Fe4PdCo2 (I4mm), (110) plane strained biaxially by +0.8% / r²SCAN / out-of-plane strain ε⊥ for the (110) orientation -0.722 %
Cd5TiSc4 (P4/mmm), (110) plane strained biaxially by +1% / GGA-PBEsol / out-of-plane strain ε⊥ for the (110) orientation -0.603 %
AgSc3CdMg (I4/mmm), (110) plane strained biaxially by +1% / r²SCAN / out-of-plane strain ε⊥ for the (110) orientation -0.960 %
ordered Mg0.25Cd0.75Te (I-42m), (110) plane strained biaxially by +0.75% / HSE / out-of-plane strain ε⊥ for the (110) orientation -0.655 %
Hf3ZrO8 (P-4m2), -3% biaxial strain in the (110) plane / GGA-PBEsol / out-of-plane strain ε⊥ for the (110) orientation 1.223 %
NaK2GeOF5 (I4mm), (110) plane strained biaxially by +2.25% / HSE / out-of-plane strain ε⊥ for the (110) orientation -1.168 %
AlCo3Nb2 (P4/mmm), (110) plane strained biaxially by +3% / r²SCAN / out-of-plane strain ε⊥ for the (110) orientation -3.428 %
stannite-type CdCu2SiTe4, (110) plane strained biaxially by -1.2% / HSE / out-of-plane strain ε⊥ for the (110) orientation 0.822 %
YFeCd5 (P4/mmm), -0.8% biaxial strain in the (110) plane / GGA-PBEsol (remark: not the ground state) / out-of-plane strain ε⊥ for the (110) orientation 0.873 %